Simulation summary

[GFN1-xTB (tight binding)] Nb₁₇FeS₁₈ (space group R3m) (remark: doubtful: it relaxed to a cell whose proportions differ from the given one's by over 8%): density of states N(E) averaged over approximately EF ± 0.4 eV = 1.678 states/eV per atom
[vdW-DF3-opt2] NiAu4Cu3 (space group Pmmm), neutral Ni vacancy, 32-atom cell: density of states N(E) averaged over approximately EF ± 0.4 eV = 0.430 states/eV per atom
[GGA-PBEsol] Fe₆CoGe (space group R3̄m): density of states N(E) averaged over approximately EF ± 0.4 eV = 0.828 states/eV per atom, spin polarization P close to the Fermi level = -21.06 %, maximum spin magnetic moment on a single atom = 2.413 μ_B
[r²SCAN] Ti₂Mo₂S₇Te (space group P3m1), point defect In_{Ti} (3-fold site), site fraction 1/8: density of states N(E) averaged over approximately EF ± 0.4 eV = 0.273 states/eV per atom, spin polarization P close to the Fermi level = 5.12 %, net spin magnetisation per cell = 1.403 μ_B, maximum spin magnetic moment on a single atom = 0.293 μ_B
[LDA] ZrTiTe₄ (space group P2/m): density of states N(E) averaged over approximately EF ± 0.4 eV = 0.468 states/eV per atom
[GGA-PBEsol] ScTi₅Co₆ (space group C2/m), point defect Zr_{Ti} (site 2 of 3), site fraction 1/10: density of states N(E) averaged over approximately EF ± 0.4 eV = 1.033 states/eV per atom, spin polarization P close to the Fermi level = 7.61 %, maximum spin magnetic moment on a single atom = 0.662 μ_B
[GGA-PBEsol] MoPtPdNi (space group P4mm): density of states N(E) averaged over approximately EF ± 0.4 eV = 0.895 states/eV per atom
[OFR2] ScTe (space group Cmcm): density of states N(E) averaged over approximately EF ± 0.4 eV = 0.690 states/eV per atom
[HSE12s] GaAl2N2As (space group P1), neutral Al-on-As antisite (site 2 of 2), 24-atom cell: density of states N(E) averaged over approximately EF ± 0.4 eV = 0.066 states/eV per atom
[GGA-PBEsol] Cr3Si-type Nb₃Al, point defect Mg_{Nb}, site fraction 1/24: density of states N(E) averaged over approximately EF ± 0.4 eV = 1.059 states/eV per atom
[GGA-PBEsol] Co₄NiCu (space group P3m1), point defect Fe_{Co} (site 4 of 8), 4.17% Fe doping: density of states N(E) averaged over approximately EF ± 0.4 eV = 0.943 states/eV per atom, spin polarization P close to the Fermi level = -53.52 %, net spin magnetisation per cell = 43 μ_B, maximum spin magnetic moment on a single atom = 2.423 μ_B
[HSE12] Mn₂Fe₂Co₃Ni₉ (space group Pmm2): density of states N(E) averaged over approximately EF ± 0.4 eV = 0.201 states/eV per atom, spin polarization P close to the Fermi level = -1.55 %, maximum spin magnetic moment on a single atom = 4.103 μ_B
[r²SCAN] MgLa2Zn4Si3 (space group P-4m2), Ni substituting for Zn (site 3 of 3), 6.25% Ni: density of states N(E) averaged over approximately EF ± 0.4 eV = 0.255 states/eV per atom
[r2SCAN+D3(BJ)] ZrTiSe2Te2 (space group Pm): density of states N(E) averaged over approximately EF ± 0.4 eV = 0.333 states/eV per atom
[LDA] Ag₄Cu₃ (space group R3̄m), neutral point defect Nᵢ, 28-atom simulation cell: density of states N(E) averaged over approximately EF ± 0.4 eV = 0.298 states/eV per atom
[HSE06] Ca₄AuAg₂In (space group R3̄m), point defect Cd_{Au}, site fraction 1/4: density of states N(E) averaged over approximately EF ± 0.4 eV = 0.465 states/eV per atom